{"compound": "monoclinic ZrO2", "system": "N_O–Y_Zr center, charge +3, spin 1/2, on the O site with 3 Zr at a mean 2.09 Å, about C1 symmetry, nucleus: Zr with 7 O at 2.02 to 2.31 Å and 1 N at 2.62 Å, 2.62 Å from the atom with the most spin", "method": "DD-PBE0 on HSE06 geometries", "⁹¹Zr quadrupole coupling constant C_Q [MHz]": 50.8, "∫(ρ↑ − ρ↓) dV over the atom's Voronoi cell [electrons]": 0.000}